formula & case & functional & remark & result \\
\hline
clean Si(111)-2×2 with adatoms & band of the umbrella of BH3 bonded to Si (one mode per cell) at the reacting site after the step B2H6(g) → BH3* + BH3(g) (at an adatom and the nearest rest atom (bare Si and bare Si)), 1.5 nm² cell & rev-vdW-DF2 & not checked against measurements; the product may have lower forms & infrared intensity I⊥ (per cell, field perpendicular to the surface plane) 40 km/mol \\
otherwise H-covered Ge(110) & band of the Ge-H stretch of GeH bonded to three Ge (one mode per cell) at the reacting site after the step GeH3* → GeH* + H2(g) (at two bonded surface atoms (Ge-GeH3 and Ge-H)), 1.4 nm² cell & GGA-PBEsol & not checked against measurements; the product may have lower forms & infrared intensity I⊥ (per cell, field perpendicular to the surface plane) 4.7 km/mol \\
AlN(10-10) surface with each top-layer Al capped by one NH2 and each top-layer N by one H & band of the bend of NH bonded to three Al (the 4th highest in wavenumber of 4 such; one mode per cell) at the reacting site after the step N-H* + SiMe3(NMe2) → N-SiMe3* + HNMe2, 0.9 nm² cell & r2SCAN+rVV10 & not checked against measurements; the product may have lower forms & infrared intensity I⊥ (per cell, field perpendicular to the surface plane) 25 km/mol \\
OH-terminated α-cristobalite SiO2(101) with 4.9 single Si-OH groups per nm² & band of the rock of CH3 bonded to N (mixed with the bend of CH bonded to two C and Hf; the 3rd highest in wavenumber of 3 such; 4 modes per cell) at the reacting site after the step O-H* + HfCp(NMe2)3 → O-Hf(C5H5)(NMe2)2* + HNMe2, 1.6 nm² cell & r2SCAN+rVV10 & not checked against measurements; the product may have lower forms & infrared intensity I⊥ (per cell, field perpendicular to the surface plane) 22 km/mol \\
4H-SiC(0001), with one OH on each top Si atom & band of the rock of CH3 bonded to Si (mixed with the antisymmetric Si-C stretch of CH3 bonded to Si; the 3rd highest in wavenumber of 3 such; 2 modes per cell) at the reacting site after the step O-H* + SiMe3(NMe2) → O-SiMe3* + HNMe2, 1.0 nm² cell & r2SCAN+rVV10 & not checked against measurements; an idealized termination; the product may have lower forms & infrared intensity I⊥ (per cell, field perpendicular to the surface plane) 0.1 km/mol \\
(0001)-oriented α-Al2O3 with a hydroxylated surface (15.3 bridging OH sites/nm²) & band of the bend of CH bonded to two C and Hf (the 8th highest in wavenumber of 8 such; one mode per cell) at the reacting site after the step O-H* + Hf(MeCp)2Me(OMe) → O-Hf(MeCp)2(OMe)* + CH4, 1.4 nm² cell & r2SCAN+rVV10 & not checked against measurements; the product may have lower forms & infrared intensity I⊥ (per cell, field perpendicular to the surface plane) 9.7 km/mol \\
β-Si3N4(0001) with NH2 and NH coverages of 6.0 and 6.0 nm⁻² & band of the umbrella of CH3 bonded to N (mixed with the antisymmetric deformation of CH3 bonded to Si; 2 modes per cell) at the reacting site after the step N-H* + SiMe3(NMe2) → N-SiMe2(NMe2)* + CH4, 1.5 nm² cell & GGA-PBEsol & not checked against measurements; the product may have lower forms; rough, from few k-points & infrared intensity per cell, sum of the two in-plane polarizations 3.1 km/mol \\
ZrO2(-111) (monoclinic, hydroxylated, 4.5 bridging OH/nm²) & band of the bend of OH bonded to two Zr (the 3rd highest in wavenumber of 4 such; one mode per cell) at the reacting site after the step O-H* + MoO2Cl2 → O-MoO2Cl* + HCl, 1.3 nm² cell & GGA-PBEsol & not checked against measurements; the product may have lower forms; rough, from few k-points & infrared intensity per cell, sum of the two in-plane polarizations 260 km/mol \\
clean GaN(0001)-2×2 with Ga adatoms & band of the bend of GaH bonded to three N (mixed with the wag of H bonded to two Ga; 2 modes per cell) at the reacting site after the step H2(g) → H* + H* (at an adatom and the nearest rest atom (bare Ga and bare Ga)), 1.0 nm² cell & GGA-PBEsol & not checked against measurements; the product may have lower forms; less sure, as it couples to atoms that were held; rough, from few k-points & infrared intensity per cell, sum of the two in-plane polarizations 840 km/mol \\
hydroxylated (-111)-oriented monoclinic HfO2 surface with 2.3 × 10¹⁴ terminal and 2.3 × 10¹⁴ bridging OH per cm² & band of the bend of OH bonded to two Hf (the higher in wavenumber of 2 such; one mode per cell) at the reacting site after the step O-H* + O-HfCl3* → (O)2HfCl2* + HCl (earlier: HfCl4 binds at O-H and loses Cl as HCl), 1.3 nm² cell & rev-vdW-DF2 & not checked against measurements; the product may have lower forms & infrared intensity I⊥ (per cell, field perpendicular to the surface plane) 1.0 km/mol \\
hydroxyl-terminated beta-Ga2O3(010) with 5.8 terminal and 5.8 bridged OH per nm² & band of the bend of OH bonded to Ga (the highest in wavenumber of 4 such; 2 modes per cell), 1.4 nm² cell & r2SCAN+rVV10 & not checked against measurements; noisy force constants & infrared intensity I⊥ (per cell, field perpendicular to the surface plane) 39 km/mol \\